PdNi7 (Pmmm) by GGA-PBE => density of states within about 0.2 eV of the Fermi energy 1.683 states/eV per atom, spin polarization ratio near the Fermi energy -79.99 %, largest on-site spin moment 0.680 μB
Cd2Zn2S3Te (Pmmm, #47) by r²SCAN => density of states within about 0.2 eV of the Fermi energy 0.121 states/eV per atom
AgSb2Au (Cmmm, #65), at 1.5 GPa by GGA-PBE => density of states within about 0.2 eV of the Fermi energy 0.396 states/eV per atom, average band velocity magnitude at EF 11.82 10⁵ m/s
BaPd2CSe (P4mm, #99) by DFT-LDA => density of states within about 0.2 eV of the Fermi energy 0.352 states/eV per atom
SiC (Imm2, #44) by r2SCAN+rVV10 (remark: doubtful) => density of states within about 0.2 eV of the Fermi energy 0.211 states/eV per atom
AlMoCo6 (P4/mmm, #123) by GGA-PBE => density of states within about 0.2 eV of the Fermi energy 1.260 states/eV per atom, spin polarization ratio near the Fermi energy -25.31 %, largest on-site spin moment 0.760 μB
MoO2 (P42/mnm), on the lattice of HfO2 by GGA-PBEsol => density of states within about 0.2 eV of the Fermi energy 0.942 states/eV per atom
Mn2AuAl (Pmmm, #47), -0.75% biaxial strain in the (001) plane by GGA-PBE => density of states within about 0.2 eV of the Fermi energy 0.757 states/eV per atom, average band velocity magnitude at EF 3.166 10⁵ m/s, spin polarization ratio near the Fermi energy -51.76 %, largest on-site spin moment 3.244 μB